{"formula": "Ba6Hf5NiO18", "sg": "R-3m", "xc": "r²SCAN+rVV10", "calculated density [g/cm³]": 7.85, "energy above the lowest-energy combination of other phases [meV atom⁻¹]": 49, "cohesive energy [eV/atom]": 6.83}
{"formula": "Pt2SiS6", "sg": "Pnnm", "xc": "r²SCAN+rVV10", "calculated density [g/cm³]": 6.47, "energy above the lowest-energy combination of other phases [meV atom⁻¹]": 281, "cohesive energy [eV/atom]": 4.23, "electronic DOS g(EF) [per eV per atom]": 0.07}
{"formula": "CaH3K", "sg": "Pnma", "xc": "DFT-r2SCAN", "calculated density [g/cm³]": 1.56, "energy above the lowest-energy combination of other phases [meV atom⁻¹]": 34, "cohesive energy [eV/atom]": 2.47}
{"formula": "BrCl5Rb2", "sg": "R-3m", "xc": "r²SCAN+rVV10", "calculated density [g/cm³]": 3.12, "energy above the lowest-energy combination of other phases [meV atom⁻¹]": 17, "cohesive energy [eV/atom]": 2.49}
{"formula": "Hf2Pb3S7", "sg": "Pnma", "xc": "r²SCAN+rVV10", "calculated density [g/cm³]": 6.75, "energy above the lowest-energy combination of other phases [meV atom⁻¹]": 56, "cohesive energy [eV/atom]": 4.88}
{"formula": "Mn2HF3", "sg": "C2/m", "xc": "r²SCAN+U", "calculated density [g/cm³]": 3.65, "energy above the lowest-energy combination of other phases [meV atom⁻¹]": 50}
{"formula": "barium tungstate-II", "xc": "r²SCAN+U", "calculated density [g/cm³]": 7.17, "energy above the lowest-energy combination of other phases [meV atom⁻¹]": 30, "observed": "BaWO4 (tetragonal, I41/a): density 6.4 g/cm³"}
{"formula": "O6Pd2Ti", "sg": "C2/m", "xc": "DFT-r2SCAN", "calculated density [g/cm³]": 4.48, "cohesive energy [eV/atom]": 4.69}
{"formula": "OsTa3W", "sg": "I4mm", "xc": "DFT-r2SCAN", "calculated density [g/cm³]": 18.29, "energy above the lowest-energy combination of other phases [meV atom⁻¹]": 34, "cohesive energy [eV/atom]": 8.25, "electronic DOS g(EF) [per eV per atom]": 0.28}
{"formula": "chromium diboride", "sg": "R-3m", "xc": "DFT-r2SCAN", "calculated density [g/cm³]": 5.25, "energy above the lowest-energy combination of other phases [meV atom⁻¹]": 13, "cohesive energy [eV/atom]": 5.63, "electronic DOS g(EF) [per eV per atom]": 0.31, "observed": "CrB2 (P6/mmm): density 5.2 g/cm³ (theoretical density)"}
{"formula": "As6Hf4Ru7", "sg": "P21/m", "xc": "DFT-r2SCAN", "calculated density [g/cm³]": 11.07, "energy above the lowest-energy combination of other phases [meV atom⁻¹]": 90, "cohesive energy [eV/atom]": 5.72, "electronic DOS g(EF) [per eV per atom]": 0.20}
{"formula": "In2Sn2Te3", "sg": "R-3m", "xc": "r²SCAN+rVV10", "calculated density [g/cm³]": 6.33, "energy above the lowest-energy combination of other phases [meV atom⁻¹]": 91, "cohesive energy [eV/atom]": 3.06, "electronic DOS g(EF) [per eV per atom]": 0.15}
{"formula": "FeMoN2", "sg": "P63/mmc", "xc": "DFT-r2SCAN", "calculated density [g/cm³]": 7.69, "energy above the lowest-energy combination of other phases [meV atom⁻¹]": -15, "cohesive energy [eV/atom]": 5.37, "electronic DOS g(EF) [per eV per atom]": 0.38}
{"formula": "Al7AsSc", "sg": "P4/nmm", "xc": "DFT-r2SCAN", "calculated density [g/cm³]": 3.38, "energy above the lowest-energy combination of other phases [meV atom⁻¹]": 105, "cohesive energy [eV/atom]": 3.81, "electronic DOS g(EF) [per eV per atom]": 0.34}
{"formula": "hexagonal BaZrSe3", "sg": "P63/mmc", "xc": "r²SCAN+rVV10", "calculated density [g/cm³]": 5.45, "energy above the lowest-energy combination of other phases [meV atom⁻¹]": 76, "cohesive energy [eV/atom]": 5.15, "electronic DOS g(EF) [per eV per atom]": 0.04}
{"formula": "GaSiY", "sg": "P-6m2", "xc": "DFT-r2SCAN", "calculated density [g/cm³]": 5.28, "energy above the lowest-energy combination of other phases [meV atom⁻¹]": 29, "cohesive energy [eV/atom]": 4.58, "electronic DOS g(EF) [per eV per atom]": 0.18}
{"formula": "O4RuZn", "sg": "P2/c", "xc": "DFT-r2SCAN", "calculated density [g/cm³]": 6.01, "energy above the lowest-energy combination of other phases [meV atom⁻¹]": 45, "cohesive energy [eV/atom]": 4.31}
{"formula": "O4PtSn", "sg": "P2/m", "xc": "DFT-r2SCAN", "calculated density [g/cm³]": 9.10, "energy above the lowest-energy combination of other phases [meV atom⁻¹]": 27, "cohesive energy [eV/atom]": 4.60}
{"formula": "Cu3ZnRe6AsTe3S7", "sg": "R3c", "xc": "DFT-r2SCAN", "calculated density [g/cm³]": 7.19, "energy above the lowest-energy combination of other phases [meV atom⁻¹]": 83, "cohesive energy [eV/atom]": 4.58}
{"formula": "BNbSi", "sg": "Cmcm", "xc": "DFT-r2SCAN", "calculated density [g/cm³]": 6.23, "energy above the lowest-energy combination of other phases [meV atom⁻¹]": 40, "electronic DOS g(EF) [per eV per atom]": 0.13}
{"formula": "ScNbN2", "sg": "P21/m", "xc": "DFT-r2SCAN", "calculated density [g/cm³]": 6.30, "energy above the lowest-energy combination of other phases [meV atom⁻¹]": 137, "cohesive energy [eV/atom]": 6.75, "electronic DOS g(EF) [per eV per atom]": 0.32}
{"formula": "nickel metavanadate", "sg": "C2/m", "xc": "r²SCAN+U", "calculated density [g/cm³]": 4.29, "energy above the lowest-energy combination of other phases [meV atom⁻¹]": 11}
{"formula": "Ag2HgSnS4", "sg": "I-42m", "xc": "DFT-r2SCAN", "calculated density [g/cm³]": 5.57, "energy above the lowest-energy combination of other phases [meV atom⁻¹]": -3, "cohesive energy [eV/atom]": 2.96, "observed": "Ag2HgSnS4 (orthorhombic): density 5.774 g/cm³ (calculated from lattice parameters, X-ray)"}
{"formula": "Al3Hf2", "sg": "Fdd2", "xc": "DFT-r2SCAN", "calculated density [g/cm³]": 8.10, "energy above the lowest-energy combination of other phases [meV atom⁻¹]": 20, "cohesive energy [eV/atom]": 5.18, "electronic DOS g(EF) [per eV per atom]": 0.45, "observed": "density 8.036 g/cm³ (X-ray)"}